Na₄Ge₂Te₅ (P-1, No. 2) was studied in r2SCAN, where its mass density equals 4.23 g/cm³, its decomposition energy ΔE_d (compound minus competing phases) equals -20 meV atom⁻¹ and its atomisation energy per atom equals 2.85 eV/atom.

Within Boltzmann equation in r2SCAN+rVV10, AgCu₂AsTe₄ (I-42m, No. 121) (remark: without scattering by electrons) is found to have a κ_L anisotropy (max/min) at room temperature from the r²SCAN phonon BTE of 1.42, a lowest directional κ_L at room temperature (r2SCAN, phonon BTE) of 1.95 W/m-K and an orientation-averaged phonon thermal conductivity at room temperature from r²SCAN Boltzmann transport calculations of 2.50 W/m-K.

Gd₃MgO (Pm-3m, No. 221) was studied in Boltzmann equation in r2SCAN, where its fraction of the phonon thermal conductivity carried by interband tunneling at room temperature (r2SCAN BTE) equals 1.11 % and its mean relative phonon linewidth at room temperature (r2SCAN) equals 1.1 %.

NbV2C2 (R-3m) was studied in r2SCAN with the coupling to phonons, where its γ (r2SCAN, with SOC correction if any) equals 8.16 mJ/(mol K²).